silanol-terminated SiO2(101) in the α-cristobalite structure, α_OH = 4.9 OH/nm² (single silanols only), reaction O-H* + Sb(NMe2)3 → O-Sb(NMe2)2* + HNMe2 (first ligand exchange), periodic surface cell, 1.63 nm²
functional: HSE06-D3(BJ)//r2SCAN+rVV10
remark: r2SCAN+rVV10 missed its lab check on barriers; a barrierless path may exist
activation energy from the adsorbed state: 0.20 eV
apparent barrier referenced to separated reactants: -0.93 eV
activation energy of the reverse reaction starting from an intermediate: 0.23 eV
overall barrier height, largest energy difference between any state and a later, higher one, counting desorption: 0.20 eV

bare p(2×2) reconstruction of Ge(100), dimers buckled, reaction AlMe2(OiPr) → AlMe(OiPr)* + Me* (dissociative adsorption), periodic surface cell, 1.28 nm²
functional: r2SCAN+rVV10
remark: this method missed its lab check on barriers; no saddle was found; the barrier from the intact adsorbed state is unknown
energy barrier measured from the start of the path: 0.00 eV

adatom-reconstructed clean Si(111)-2×2, reaction SiH2I2(g) → SiH2I* + I* (dissociative adsorption; SiH2I goes to the Si rest atom and I to the Si adatom) at an adatom and the nearest rest atom (bare Si and bare Si), periodic surface cell, 1.54 nm²
functional: r2SCAN+rVV10
remark: this method missed its lab check on barriers
activation energy from the adsorbed state: 0.26 eV
apparent barrier referenced to separated reactants: -0.35 eV
ΔE‡_rev: 2.10 eV
energetic span of the reaction path (largest rise from any state to a later one): 0.26 eV

hydroxylated β-Ga2O3(010) with 5.8 terminal and 5.8 bridging OH/nm², reaction O-ZnMe* + H2O → O-Zn(OH)* + CH4 (co-reactant's ligand exchange; following O-H* + ZnMe2 → O-ZnMe* + CH4; the grafted Zn is bonded to one O and two OH of the surface), periodic surface cell, 1.37 nm²
functional: r2SCAN+rVV10
remark: this method missed its lab check on barriers
activation energy from the adsorbed state: 1.09 eV
apparent barrier referenced to separated reactants: 0.17 eV
ΔE‡_rev (adsorbed products): 0.52 eV

otherwise H-covered Si(111), reaction F* + H* → HF(g) (recombinative desorption) at two neighbouring top atoms (Ge-F and Ge-H), 1.15 nm² cell
functional: RPBE//r2SCAN+rVV10
remark: r2SCAN+rVV10 missed its lab check on barriers; a state with two lone dangling bonds may have a lower, spin-polarized form
activation energy barrier (E_a): 1.69 eV
ΔE‡_rev (adsorbed products): 0.21 eV
overall barrier height, largest energy difference between any state and a later, higher one, counting desorption: 1.76 eV

β-Si3N4(0001) at surface densities of 6.0 F nm⁻² and 6.0 NH nm⁻², etch step (*N)2SiF2 + HCl(g) → (*N)SiClF2 + *NH (HCl breaking the Si-N back bond; once the site has reacted with 1 HF; the site also has a dative bond to *NH2), supercell cross-section 1.50 nm²
functional: HSE06-D3(BJ)//r2SCAN+rVV10
remark: r2SCAN+rVV10 missed its lab check on barriers
activation energy from the adsorbed state: 2.31 eV
ΔE‡ measured from the separated reactants: 1.96 eV

otherwise clean GaN(10-10), reaction Cl* + H* → HCl(g) (recombinative desorption) at two top atoms that face each other across a trough (Ga-Cl and N-H), 1.32 nm² cell
functional: RPBE//r2SCAN+rVV10
remark: r2SCAN+rVV10 missed its lab check on barriers; no saddle was found
activation energy barrier (E_a): 2.23 eV

bare monoclinic HfO2(-111), ligand transfer O* + COCl2 → O-COCl* + Cl*, which hands Cl to a top Hf atom (originally bonded to 6 O), 1.31 nm² cell
functional: ωB97M-V//r2SCAN+rVV10
remark: not checked against measurements; a lower path may exist; the saddle may be that of another motion
activation energy from the adsorbed state: 0.19 eV
energy of the TS referenced to the separated reactants: -0.76 eV
activation barrier in the reverse direction: 2.33 eV
effective barrier, defined as the largest rise from any state to a later state: 0.19 eV